{"compound": "AlFeBP3O12", "space_group": "P63, No. 173", "system": "temperature: 300", "method": "Boltzmann equation in the hybrid HSE06", "remark": "without scattering by spins", "orientationally averaged κ_ph at T = 300 K from the BTE with HSE06 force constants [W/mK]": 5.17}
{"compound": "SiTe2", "space_group": "I-42d, No. 122", "system": "temperature: 300", "method": "Boltzmann equation in the hybrid HSE06", "orientationally averaged κ_ph at T = 300 K from the BTE with HSE06 force constants [W/mK]": 3.00, "lowest directional lattice thermal conductivity at 300 K from the Boltzmann transport equation with HSE06 [W/mK]": 2.85, "κ_L anisotropy (max/min) at 300 K from the HSE06 phonon BTE": 1.16, "avg. phonon linewidth/frequency (300 K, BTE, HSE06) [%]": 0.77, "relative weight of the Wigner coherence term in κ_lat at 300 K (BTE with the HSE06 hybrid functional) [%]": 1.66}
{"compound": "wurtzite ZnO", "space_group": "P63mc", "system": "temperature: 300", "method": "Boltzmann equation in the hybrid HSE06", "orientationally averaged κ_ph at T = 300 K from the BTE with HSE06 force constants [W/mK]": 56.70, "lowest directional lattice thermal conductivity at 300 K from the Boltzmann transport equation with HSE06 [W/mK]": 55.77, "κ_L anisotropy (max/min) at 300 K from the HSE06 phonon BTE": 1.05, "avg. phonon linewidth/frequency (300 K, BTE, HSE06) [%]": 0.90, "relative weight of the Wigner coherence term in κ_lat at 300 K (BTE with the HSE06 hybrid functional) [%]": 0.16, "measured": "thermal conductivity 0.6 W/(cm K)"}
{"compound": "CdRb2GeTe4", "space_group": "I-42m, No. 121", "system": "temperature: 300", "method": "Boltzmann equation in the hybrid HSE06", "orientationally averaged κ_ph at T = 300 K from the BTE with HSE06 force constants [W/mK]": 0.65, "lowest directional lattice thermal conductivity at 300 K from the Boltzmann transport equation with HSE06 [W/mK]": 0.40, "κ_L anisotropy (max/min) at 300 K from the HSE06 phonon BTE": 2.88, "avg. phonon linewidth/frequency (300 K, BTE, HSE06) [%]": 3.73, "relative weight of the Wigner coherence term in κ_lat at 300 K (BTE with the HSE06 hybrid functional) [%]": 12.78}
{"compound": "PtNa2O2", "space_group": "Immm, No. 71", "system": "temperature: 300", "method": "Boltzmann equation in the hybrid HSE06", "orientationally averaged κ_ph at T = 300 K from the BTE with HSE06 force constants [W/mK]": 21.22, "κ_L along the lowest-κ_L direction (HSE06, 300 K) [W/mK]": 7.12, "ratio of the largest to the smallest principal lattice thermal conductivity at 300 K calculated with the HSE06 hybrid functional": 6.8, "mean phonon Γ/ω (HSE06, 300 K) [%]": 1.5, "relative weight of the Wigner coherence term in κ_lat at 300 K (BTE with the HSE06 hybrid functional) [%]": 0.79}
{"compound": "Na2TaNbO4", "space_group": "P-3m1", "system": "temperature: 300", "method": "Boltzmann equation in the hybrid HSE06", "orientationally averaged κ_ph at T = 300 K from the BTE with HSE06 force constants [W/mK]": 33.22, "lowest directional lattice thermal conductivity at 300 K from the Boltzmann transport equation with HSE06 [W/mK]": 3.18, "κ_L anisotropy (max/min) at 300 K from the HSE06 phonon BTE": 15.17, "avg. phonon linewidth/frequency (300 K, BTE, HSE06) [%]": 0.90, "relative weight of the Wigner coherence term in κ_lat at 300 K (BTE with the HSE06 hybrid functional) [%]": 1.00}
{"compound": "CaB2O4-I", "system": "temperature: 300", "method": "Boltzmann equation in the hybrid HSE06", "orientationally averaged κ_ph at T = 300 K from the BTE with HSE06 force constants [W/mK]": 4.02, "κ_L along the lowest-κ_L direction (HSE06, 300 K) [W/mK]": 2.02, "ratio of the largest to the smallest principal lattice thermal conductivity at 300 K calculated with the HSE06 hybrid functional": 3.9, "mean phonon Γ/ω (HSE06, 300 K) [%]": 4.0, "relative weight of the Wigner coherence term in κ_lat at 300 K (BTE with the HSE06 hybrid functional) [%]": 11.92}